First-principles data

According to PBE+D3(BJ), Sb_Te in t-tellurium (3.7% Sb) (remark: doubtful) has an average of the 2 shortest interatomic distances from the doping site of 2.941 Å and a relative change in mean atomic volume of 2.495 %.

According to DFT (PBEsol), As_S (next to 2 Cu) in NaY2CuS4 (Cmcm, no. 63) (12.5% As) (remark: doubtful: the k-mesh, or the interpolation on it, may be too coarse) has an average of the 2 shortest interatomic distances from the doping site of 2.441 Å.

At the DFT (PBEsol) level, Ga substituting for Zn in K4ZnP2 (R-3m) (under +3% of biaxial strain in the (0001) plane (on the ordered crystal's own axes), 1 in 4) (remark: doubtful: the k-mesh, or the interpolation on it, may be too coarse) shows an average of the 2 shortest interatomic distances from the doping site of 2.188 Å.

At the DFT (PBE) level, Sb_S in S (elemental sulfur) (P3_121, no. 152) (1 in 27) shows an average of the 2 shortest interatomic distances from the doping site of 2.467 Å and a relative change in mean atomic volume of 4.558 %.

According to DFT (PBE), As_O (next to 2 Ga) in InGaO3 (Cm, no. 8) (1 in 18) (remark: doubtful: the cells may differ in a second way, such as a distortion that only some of them made, so their differences needn't come from the stated change) has an average of the 2 shortest interatomic distances from the doping site of 2.197 Å.

According to DFT (PBEsol), N_O (site 2 of 3) in BaSrHf2O6 (Cmmm, no. 65) (16.7% N) (remark: doubtful) has an average of the 2 shortest interatomic distances from the doping site of 2.142 Å.